Simulation summary

crystal; space group; functional; result; observed
gamma-indium sesquiselenide; P6_1, No. 169; r2SCAN+rVV10; "shear modulus 14 GPa; Young's modulus 35 GPa"; -
FePt2 intermetallic; I4/mmm, No. 139; r2SCAN+rVV10; volume per atom 14 Å³ per atom; -
Li5InS4; Pmmn; perturbation theory (r2SCAN); optical dielectric constant (AMSET input) 3.9; -
SnZn2SiP4; I-4, No. 82; Boltzmann equation in r2SCAN; "coherence fraction κ_C/(κ_P + κ_C) at room temperature from r2SCAN BTE calculations 0.28 %; lattice thermal conductivity anisotropy ratio κ_max/κ_min at room temperature (BTE, r2SCAN) 1.12; worst-direction phonon thermal conductivity k_ph at room temperature (Boltzmann transport, r2SCAN) 25.62 W/m·K; average phonon linewidth-to-frequency ratio at room temperature from the Boltzmann transport equation with r2SCAN 0.83 %; orientationally averaged κ_lat at room temperature from r2SCAN 27.7 W/m·K"; -
CsCl-type RuZr; -; r²SCAN; E_form -0.7 eV/atom; formation enthalpy -0.79 eV/atom (calorimetry)
spinel CoCr2O4; Fd-3m; r2SCANh; "highest magnetic moment on any atom 2.47 μB; μ_0M 0.49 T; energy gain of the FM state over the most stable alternative spin configuration -58 meV per magnetic atom"; saturation moment per atom 0.0257 μB (spinel, 0 K)
γ-tricalcium orthophosphate; -; TASK; calculated TASK band gap indirectness (E_dir − E_g) 0.00 eV; -
strontium zirconium titanium oxide (Sr5ZrTi4O15); R-3m, No. 166; MPB, on r2SCAN with the gap of HSE06; min. wavelength for anomalous dispersion (negative β_2) in a waveguide 680 nm; -